First-principles data

interstitial H in amorphous InGaZnO4, charge +1, as a hydroxyl whose O is bonded to Ga at 1.84 Å, In at 2.12 Å, with the next O 1.43 Å from H
functional: r²SCAN
remark: a learned potential made the glass; this method's wavenumbers just missed their lab check
harmonic O-H stretch wavenumber: 2281 cm-1
O-H bond length: 1.042 Å
Bader charge of H: 0.64 e